First-principles data

Within r²SCAN, ScNb2Rh9 (P4/mmm) is found to have an average QTAIM charge of Sc of 1.60 e, an average QTAIM charge of Nb of 1.50 e and an average QTAIM charge of Rh of -0.51 e. Within HSE06, In3MoO7 (P21) is found to have a computed band gap of 1.37 eV. ordered Hg0.5Zn0.5S (P-4m2) was studied in HSE06, where its computed lowest direct bandgap equals 1.54 eV, its computed Eg (with SOC) equals 1.53 eV and its computed smallest direct gap including spin–orbit coupling (SOC) equals 1.53 eV. Within r²SCAN, Al2Ag6Sr (P4/mmm) is found to have an electronic DOS at the Fermi energy of 0.38 per eV per atom.